DFT results

[HSE06 + Boltzmann transport with a constant mean free path] Hf1 Ru1 Si1 [#189], r²SCAN geometry (remark: not checked against measurements): three-axis average of the transverse orbital MR at a field-mean free path product of 100 T nm = 1.7 %, three-axis average of the transverse orbital MR at a field-mean free path product of 1000 T nm = 57 %, relative resistivity change from orbital motion in a longitudinal magnetic field, averaged over three axes at Bℓ = 100 T nm = 0.69 %, relative resistivity change from orbital motion in a longitudinal magnetic field, averaged over three axes at Bℓ = 1000 T nm = 13 %
[HSE06 + Boltzmann transport with a constant mean free path] Cu1 Hf1 Si2 [#129], r²SCAN geometry (remark: not checked against measurements): three-axis average of the transverse orbital MR at a field-mean free path product of 100 T nm = 2.1 %, three-axis average of the transverse orbital MR at a field-mean free path product of 1000 T nm = 51 %, relative resistivity change from orbital motion in a longitudinal magnetic field, averaged over three axes at Bℓ = 100 T nm = 1.2 %, relative resistivity change from orbital motion in a longitudinal magnetic field, averaged over three axes at Bℓ = 1000 T nm = 19 %
[PBEsol + Boltzmann transport with a constant mean free path] MoAl12 [Im-3], r2SCAN structure (remark: not checked against measurements): three-axis average of the transverse orbital MR at a field-mean free path product of 100 T nm = 4.4 %, three-axis average of the transverse orbital MR at a field-mean free path product of 1000 T nm = 110 %, relative resistivity change from orbital motion in a longitudinal magnetic field, averaged over three axes at Bℓ = 100 T nm = 2.5 %, relative resistivity change from orbital motion in a longitudinal magnetic field, averaged over three axes at Bℓ = 1000 T nm = 39 %
[r2SCAN + spin-orbit coupling + Boltzmann transport with a constant mean free path] potarite (PdHg) [#123], r²SCAN geometry (remark: not checked against measurements): three-axis average of the transverse orbital MR at a field-mean free path product of 100 T nm = 0.42 %, three-axis average of the transverse orbital MR at a field-mean free path product of 1000 T nm = 18 %, relative resistivity change from orbital motion in a longitudinal magnetic field, averaged over three axes at Bℓ = 100 T nm = 0.096 %, relative resistivity change from orbital motion in a longitudinal magnetic field, averaged over three axes at Bℓ = 1000 T nm = 2.6 %